Computed values

crystal; case; functional; mean In-Cl bond length [Å]; mean In-S bond length [Å]; mean In-N bond length [Å]; shortest intermolecular S-H contact [Å]; shortest intermolecular Cl-H contact [Å]; shortest intermolecular H-H contact [Å]
solid In(C6H14NS)2Cl (C6H14NS has SMILES CN(C)CC(C)(C)[S-]); molecular crystal, P212121, Z = 4 (primitive cell); rev-vdW-DF2; 2.465; 2.461; 2.472; 2.87; 2.83; 2.23